First-principles data

Calculations on AlScZnSeTe3 (P1, no. 1) with MACE-MPA-0 (machine-learned potential) yield a shear modulus (Hill average) of 12.45 GPa, a Young's modulus (Hill average) of 32.32 GPa, a Poisson's ratio (Hill average) of 0.298, a longitudinal speed of sound in a polycrystal of 3.118 km/s, a transverse speed of sound in a polycrystal of 1.672 km/s and an elastic Debye temperature of 175.2 K.
Calculations on Cd4Sb2Se (I4/mmm, no. 139) with PET-OMAD-S (machine-learned potential) (remark: without LO-TO splitting) yield a highest zone-center phonon frequency of 204 cm⁻¹.
Calculations on BaSr3O3 (Imm2) with HSE06 yield a volume of 28 Å³ per atom.
Calculations on A15 Nb3Te with MS-B86bl yield a formation energy of -0.3 eV per atom.
With LDA, we obtain for Zr3PtS6Se2 (R-3m, no. 166) (ε_[0001] = +0.8%, uniaxial) a theoretical band gap of 0.1 eV.
Calculations on Rb2AgCuTe2 (rubidium silver copper telluride) (P-6m2, no. 187) (lattice parameters set to K2AgCuTe2 values) with r2SCAN yield a hole mass (harmonic mean over directions) of 0.200 m_e, a shear modulus (Hill average) of 20.85 GPa, a Young's modulus (Hill average) of 52.93 GPa, an elastic constant C11 of 85.89 GPa and an elastic constant C12 of 38.90 GPa.
With AK13, we obtain for ordered In0.25Al0.75As0.75P0.25 (Amm2, no. 38) a theoretical smallest direct gap of 2.271 eV.
Calculations on the Fe-Co-Ni compound Fe3Co3Ni (I4mm, no. 107) (ε_biax = +1.2% in the (110) plane) with PBEsol yield a density of states within about 0.2 eV of the Fermi level of 0.955 states/eV per atom, a spin polarisation near the Fermi level of -47.13 %, a largest spin moment on one atom of 2.489 μB, an energy relative to the unstrained cell of 1.462 meV/atom and a mean in-plane stress, positive in tension of 1.772 GPa.
With r2SCAN, we obtain for ScWN3 (scandium tungsten nitride) (R3c, no. 161) (remark: doubtful: the cell is unstable against strain in DFT) an elastic constant C11 of 392.6 GPa, an elastic constant C12 of 186.2 GPa, an elastic constant C13 of 114.5 GPa, an elastic constant C33 of 260.5 GPa and an elastic constant C44 of 10.54 GPa.
Calculations on Ge2Ga2Te5 (P-3m1, no. 164) ((0001)-plane biaxial strain: +1%, cell clamped out of plane) with r2SCAN+rVV10 yield a density of states within about 0.2 eV of the Fermi level of 0.324 states/eV per atom and a mean in-plane stress, positive in tension of 1.105 GPa.
Calculations on Mg3Cu2Zn2P4 (magnesium copper zinc phosphide) (P-3m1, no. 164) with r2SCAN yield a lattice constant a of 3.910 Å, a lattice constant c of 13.48 Å, a density of 4.231 g/cm³, a mean distance to the nearest neighbour of 2.452 Å, a shortest distance from Zn to its first shell of neighbours of 2.392 Å and a longest distance from Zn to its first shell of neighbours of 2.854 Å.
Calculations on the W-Ru compound W2Ru5 (R-3m, no. 166) (ε_biax = +2.4% in the (0001) plane) with HSE06 yield a theoretical band gap of 0.0 eV.
Calculations on Zn2CrS4 (zinc chromium sulfide) (Ama2, no. 40) with rev-vdW-DF2 yield a net magnetic moment of 0.3 μB per atom.
With HSEsol, we obtain for the Mo-Pt-Ni compound Mo4PtNi (Pm, no. 6) (lattice parameters set to Ru4PtNi values) a theoretical band gap of 0.0 eV.
With r2SCAN, we obtain for Sr2YScAg4Zn4 (C2/m) (+2.25% shear strain between [001] and [010]) a mean distance to the nearest neighbour of 2.810 Å, a shortest distance from Ag to its first shell of neighbours of 2.588 Å and a longest distance from Ag to its first shell of neighbours of 3.089 Å.
With HSE06, we obtain for the Ti-Ag compound TiAg8 (I4/mmm, no. 139) (remark: doubtful: the cell isn't fully relaxed) a theoretical band gap of 0.0 eV.
With r2SCANh, we obtain for MnZnF4 (manganese zinc fluoride) (P21212, no. 18) (remark: doubtful: it includes the strain energy of another functional's geometry) an energy relative to the Pnc2 order of 1.659 meV/atom.
With vdW-DF3-opt2, we obtain for NbSe (niobium monoselenide) (P4/nmm, no. 129) (remark: doubtful) a mean Fermi velocity of 3.646 10⁵ m/s.
Calculations on Ag2Li2MoO4 (C2/m) (on the lattice of Na2Li2MoO4) with HISS yield a net magnetic moment of 0.1 μB per atom.
Calculations on V2AlN (vanadium aluminum nitride) (P63/mmc, no. 194) with PET-OMat-S (machine-learned potential) (remark: without LO-TO splitting) yield a highest zone-center phonon frequency of 586 cm⁻¹.
With LDA, we obtain for CClF3 (chlorotrifluoromethane) (Cmc21, no. 36) (pressure: 4 GPa) a theoretical smallest direct gap of 6.510 eV.
With N12, we obtain for CdSn3S4 (R-3m) a theoretical band gap of 0.2 eV.
Calculations on the Ta-Ti compound TaTi2 (Fd-3m, no. 227) with PBEsol yield a bulk modulus of 137 GPa.
With LDA, we obtain for C4H10F4PbS2 (P21/c) a theoretical smallest direct gap of 2.726 eV.
Calculations on C22H18B2 (P21/c, no. 14) (pressure: 8 GPa) with HSE06+D3 yield a theoretical smallest direct gap of 2.589 eV.
With r2SCAN, we obtain for the Ba-Zn-Ga-Al compound BaZnGa2Al (I-4m2, no. 119) a formation energy of -0.4 eV per atom.
Calculations on NaCuIn2Se4 (sodium copper indium selenide) (Ama2, no. 40) with SevenNet-0+D3(BJ) (machine-learned potential) yield a formation energy of -0.5 eV per atom.
Calculations on the Fe-Pt-Ni compound Fe2Pt3Ni2 (Cm, no. 8) ((010)-plane biaxial strain: -3%, cell clamped out of plane) with r2SCAN yield a density of states within about 0.2 eV of the Fermi level of 0.756 states/eV per atom, a spin polarisation near the Fermi level of -55.02 % and a largest spin moment on one atom of 3.078 μB.
Calculations on Ti2NiF9 (P-3m1) with TM yield a density of states within about 0.4 eV of the Fermi level of 0.583 states/eV per atom, a spin polarisation near the Fermi level of 15.35 % and a largest spin moment on one atom of 1.682 μB.
With PET-OMAD-S (machine-learned potential), we obtain for Hg2GeSe4 (I-42m, no. 121) a formation energy of -0.2 eV per atom.
With HSE12s, we obtain for IrRh3 (Pm-3m) a theoretical band gap of 0.0 eV.
With GFN1-xTB (tight binding), we obtain for Ni2Co3RuSi4 (Fmm2) a volume of 13 Å³ per atom.